First-principles data

Crystal, Space group, Case, Theory, Result
orthorhombic MoS₈TiW₂, Pmm2, "O(S) (next to 2 Mo and 1 W), 1-in-32 replacement", HSE06+D3(BJ), density of states N(E) averaged over approximately EF ± 0.4 eV 0.161 states/eV per atom
ThCr2Si2-type Fe₂HoSi₂, I4/mmm, "(1 0 0) face, film thickness 3.9 Å", PBEsol+DMFT, largest long-lived d-shell local moment in the paramagnetic state 1.106 Bohr magnetons; maximum equal-time d-shell moment 1.990 Bohr magnetons; mass enhancement m*/m 2.554
Co2Pt2Ni3, R3m, -, r2SCAN+rVV10, density of states N(E) averaged over approximately EF ± 0.4 eV 1.006 states/eV per atom; spin polarization near EF -69.93 %; highest spin magnetic moment among all atomic sites 2.084 Bohr magnetons
tetragonal BaSbY, I4/mmm, -, DFT-PBEsol, density of states N(E) averaged over approximately EF ± 0.4 eV 1.185 states/eV per atom